At the r2SCAN level, BaSr2LaIn4 (I4/mmm, #139) shows a cell volume per atom of 34.1 Å³ per atom. At the HSE06 level, substitutional hafnium on the lanthanum site (site 3 of 3) in BaLa5Sb6 (C2/m, #12) (on 1 of 15 sublattice sites) shows a D(E) averaged from about 0.4 eV below to about 0.4 eV above EF of 0.297 states/eV per atom. At the PBEsol level, substitutional nickel on the palladium site in Hf2PdCu2 (P4/mbm, #127) (on 1 of 6 sublattice sites) shows a D(E) averaged from about 0.4 eV below to about 0.4 eV above EF of 0.786 states/eV per atom. At the PBEsol level, the (0001) surface of Co2AlGe2 (P-3m1) (9.4 Å film) shows a surface energy per unit area of 1.22 J/m2. At the HSE06 level, Hf6InN (R-3, #148) (remark: doubtful: it includes the strain energy of another functional's geometry) shows a heat of formation of -0.51 eV atom⁻¹. At the LDA+U level, KNaLiNiO2 (I-4m2, #119) (remark: doubtful: the average over energy may be far from the value at the Fermi level itself, and can even change the other way) shows a D(E) averaged from about 0.4 eV below to about 0.4 eV above EF of 0.443 states/eV per atom. At the r2SCAN level, Y6Pd3In22Sn2 (P2, #3) (far configuration) shows a D(E) averaged from about 0.4 eV below to about 0.4 eV above EF of 0.377 states/eV per atom and a pair binding energy (negative = bound) of 0.278 eV. At the HISS level, the (0 1 0) facet of Ga3Al2NP4 (Cm, #8) (5.6 Å slab) shows a valence band maximum below the vacuum level of 6.30 eV. According to MS-B86bl, TiSnPt2Se8 (P-1, #2) has a D(E) averaged from about 0.4 eV below to about 0.4 eV above EF of 0.233 states/eV per atom. According to vdW-DF2, substitutional arsenic on the cobalt site in cobalt distannide (CoSn2) (I4/mcm, #140) (on 1 of 8 sublattice sites) has a D(E) averaged from about 0.4 eV below to about 0.4 eV above EF of 0.619 states/eV per atom. At the PBEsol level, the (10-10) facet of Mg3La3Pd2In (P-62m, #189) (13.0 Å slab) shows a vacuum work function of 2.85 eV. According to DD-r²SCANH, substitutional antimony on the cadmium site (next to 3 S and 1 Se) in Mg3Cd3S2Se4 (P3m1, #156) (on 1 of 12 sublattice sites) (remark: doubtful) has a calculated width of the largest electronic gap close to EF of 1.698 eV.